{"formula": "MgCdZn₄S₆", "sg": "R3m", "case": "biaxial ε∥ = +1%, (112̄0) plane", "xc": "MACE-MPA-0 (machine-learned potential)", "total energy per atom referenced to zero strain [meV/atom]": 1.491, "mean in-plane normal stress in the tension-positive convention [GPa]": 1.103}
{"formula": "SiC3", "sg": "Imm2", "case": "+3% uniaxial strain along [100]", "xc": "Tersoff (force field)", "remark": "doubtful: it relaxed to a cell whose proportions differ from the given one's by over 8%", "total energy per atom referenced to zero strain [meV/atom]": 72.60, "tension-positive uniaxial stress [GPa]": 58.27}
{"formula": "B2 NiAl", "sg": "Pm-3m", "case": "+1.6% biaxial strain in the (111) plane, other dimensions held", "xc": "EAM (force field)", "total energy per atom referenced to zero strain [meV/atom]": 6.861, "mean in-plane normal stress in the tension-positive convention [GPa]": 5.823}
{"formula": "Si₃Ge₂Sn", "sg": "P3m1", "case": "(0001)-plane biaxial strain: +1%, cell clamped out of plane", "xc": "PBEsol", "total energy per atom referenced to zero strain [meV/atom]": 2.400, "mean in-plane normal stress in the tension-positive convention [GPa]": 1.720}
{"formula": "GeCSi₁₀", "sg": "Cm", "case": "under +2.25% shear between [010] and [001]", "xc": "r²SCAN", "total energy per atom referenced to zero strain [meV/atom]": 1.686, "shear stress [GPa]": 1.292}
{"formula": "ordered Al₁.₅Ga₀.₅S₃", "sg": "R3", "case": "+2.25% uniaxial deformation along [0001]", "xc": "WC", "total energy per atom referenced to zero strain [meV/atom]": 4.018, "tension-positive uniaxial stress [GPa]": 3.254}
{"formula": "molybdenum mononitride", "sg": "P6₃/mmc", "case": "biaxial ε∥ = -1.6%, (0001) plane", "xc": "PET-OMat-S (machine-learned potential)", "total energy per atom referenced to zero strain [meV/atom]": 11.22, "mean in-plane normal stress in the tension-positive convention [GPa]": -11.35}
{"formula": "ordered AlP₀.₅As₀.₅", "sg": "R3m", "case": "under +2.4% shear between [0001] and [11̄00]", "xc": "MACE-MPA-0 (machine-learned potential)", "total energy per atom referenced to zero strain [meV/atom]": 1.351, "shear stress [GPa]": 0.817}
{"formula": "Ba₃Sn₂", "sg": "P4₃2₁2", "case": "-0.5% uniaxial deformation along [001]", "xc": "MACE-MPA-0 (machine-learned potential)", "total energy per atom referenced to zero strain [meV/atom]": 0.123, "tension-positive uniaxial stress [GPa]": -0.199}
{"formula": "TiSnS₄", "sg": "P3̄m1", "case": "biaxial ε∥ = +1.6%, (0001) plane", "xc": "PBE+D3(BJ)", "total energy per atom referenced to zero strain [meV/atom]": 4.882, "mean in-plane normal stress in the tension-positive convention [GPa]": 2.451}
{"formula": "CaZnO₂", "sg": "P4̄m2", "case": "biaxial ε∥ = +1.5%, (001) plane", "xc": "PBEsol", "total energy per atom referenced to zero strain [meV/atom]": 3.118, "mean in-plane normal stress in the tension-positive convention [GPa]": 2.824}
{"formula": "Mg₂CdZnO₄", "sg": "C2/m", "case": "biaxial ε∥ = -2%, (100) plane", "xc": "CHGNet 0.3.0 (machine-learned potential)", "total energy per atom referenced to zero strain [meV/atom]": 5.453, "mean in-plane normal stress in the tension-positive convention [GPa]": -4.312}
{"formula": "Cu2Mn2AsSb", "sg": "P4mm", "case": "+1.2% uniaxial strain along [001]", "xc": "MACE-MPA-0 (machine-learned potential)", "remark": "not the ground state", "total energy per atom referenced to zero strain [meV/atom]": 0.532, "tension-positive uniaxial stress [GPa]": 0.890}
{"formula": "wurtzite aluminium nitride", "case": "biaxial ε∥ = +1.5%, (0001) plane", "xc": "LAK", "total energy per atom referenced to zero strain [meV/atom]": 7.028, "mean in-plane normal stress in the tension-positive convention [GPa]": 7.077}
{"formula": "TiGeSiO6", "sg": "P2", "case": "-3% uniaxial strain along [010]", "xc": "rigid-ion Morse (force field)", "total energy per atom referenced to zero strain [meV/atom]": 3.045, "tension-positive uniaxial stress [GPa]": -1.853}
{"formula": "monoclinic rubidium tantalate", "case": "+2.4% uniaxial deformation along [010]", "xc": "PET-OMAD-S (machine-learned potential)", "total energy per atom referenced to zero strain [meV/atom]": 3.511, "tension-positive uniaxial stress [GPa]": 2.868}
{"formula": "ZnTe", "sg": "F-43m", "case": "+2.4% biaxial strain in the (001) plane", "xc": "MS2", "total energy per atom referenced to zero strain [meV/atom]": 6.431, "mean in-plane normal stress in the tension-positive convention [GPa]": 1.513}
{"formula": "LaH₂F", "sg": "P6/mmm", "case": "+1.6% uniaxial deformation along [112̄0]", "xc": "SevenNet-0 (machine-learned potential)", "total energy per atom referenced to zero strain [meV/atom]": 1.351, "tension-positive uniaxial stress [GPa]": 1.556}
{"formula": "WRu₃O₈", "sg": "C2/m", "case": "biaxial ε∥ = -1.5%, (010) plane", "xc": "PET-OMAD-S (machine-learned potential)", "total energy per atom referenced to zero strain [meV/atom]": 5.697, "mean in-plane normal stress in the tension-positive convention [GPa]": -5.237}
{"formula": "BaCaMg₂Zn₂", "sg": "Amm2", "case": "biaxial ε∥ = +1%, (100) plane", "xc": "PBE", "remark": "doubtful", "total energy per atom referenced to zero strain [meV/atom]": 0.839}
{"formula": "WMo₃Se₂Te₆", "sg": "P3m1", "case": "+0.75% uniaxial deformation along [0001]", "xc": "rVV10", "total energy per atom referenced to zero strain [meV/atom]": 0.202, "tension-positive uniaxial stress [GPa]": 0.343}
{"formula": "ordered NbAs₀.₅P₀.₅", "sg": "Pc", "case": "biaxial ε∥ = -3%, (001) plane", "xc": "MACE-MPA-0 (machine-learned potential)", "total energy per atom referenced to zero strain [meV/atom]": 37.56, "mean in-plane normal stress in the tension-positive convention [GPa]": -12.62}
{"formula": "Y₃TiO₆", "sg": "P6̄2m", "case": "biaxial ε∥ = +2.25%, (0001) plane", "xc": "MACE-MPA-0 (machine-learned potential)", "total energy per atom referenced to zero strain [meV/atom]": 6.490, "mean in-plane normal stress in the tension-positive convention [GPa]": 2.521}
{"formula": "wurtzite boron monophosphide", "case": "-3% uniaxial deformation along [112̄0]", "xc": "GFN1-xTB (tight binding)", "total energy per atom referenced to zero strain [meV/atom]": 12.20, "tension-positive uniaxial stress [GPa]": -11.12}
{"formula": "Ba2TiSnO6", "sg": "P4/mmm", "case": "-3% biaxial strain in the (001) plane, other dimensions held", "xc": "PBE", "remark": "doubtful", "total energy per atom referenced to zero strain [meV/atom]": 31.79}
{"formula": "FePtNi6", "sg": "P4/mmm", "case": "-4.5% biaxial strain in the (001) plane", "xc": "EAM (force field)", "total energy per atom referenced to zero strain [meV/atom]": 30.02, "mean in-plane normal stress in the tension-positive convention [GPa]": -10.58}
{"formula": "Ti₅Co₁₁", "sg": "P4mm", "case": "biaxial ε∥ = +1.6%, (100) plane", "xc": "MEAM (force field)", "total energy per atom referenced to zero strain [meV/atom]": 3.775, "mean in-plane normal stress in the tension-positive convention [GPa]": 3.119}
{"formula": "CuC₅N₃H₄S", "sg": "P2₁", "case": "biaxial ε∥ = -0.5%, (001) plane", "xc": "PBE+D3(BJ)", "total energy per atom referenced to zero strain [meV/atom]": 0.095, "mean in-plane normal stress in the tension-positive convention [GPa]": -0.161}
{"formula": "Cu₂InGaO₄", "sg": "P3̄m1", "case": "+1% uniaxial deformation along [0001]", "xc": "PBEsol", "total energy per atom referenced to zero strain [meV/atom]": 1.229, "tension-positive uniaxial stress [GPa]": 3.250}
{"formula": "In₅GaN₆", "sg": "P3m1", "case": "-1% uniaxial deformation along [0001]", "xc": "PET-MAD-S 1.6 (machine-learned potential)", "total energy per atom referenced to zero strain [meV/atom]": 0.886, "tension-positive uniaxial stress [GPa]": -1.918}
{"formula": "ordered Ge₀.₇₅Si₁.₂₅C", "sg": "Pm", "case": "biaxial ε∥ = -1.6%, (100) plane", "xc": "PBE", "remark": "doubtful", "total energy per atom referenced to zero strain [meV/atom]": 4.039}
{"formula": "ordered Na₀.₅Li₂.₅P", "sg": "P3m1", "case": "biaxial ε∥ = -2%, (0001) plane", "xc": "PBEsol", "total energy per atom referenced to zero strain [meV/atom]": 4.548, "mean in-plane normal stress in the tension-positive convention [GPa]": -2.179}